Computed values

1. wurtzite AlN with Ge on 18.8% of the cation sites and compensating vacancies on 6.25% of the cation sites, stress-free, one quasi-random Al36Ge9N48 cell, single domain: r2SCAN+rVV10 (remark: this method missed its lab check) piezoelectric constant d33 5.6 pm/V, piezoelectric constant d31 -2.4 pm/V, piezoelectric constant d15 -2.9 pm/V, piezoelectric constant d33,f of a clamped film (along c) 4.31 pm/V